crystal, space group, method, calculated least direct gap [eV]
RbLaTi2O6, Amm2, HSE, 3.98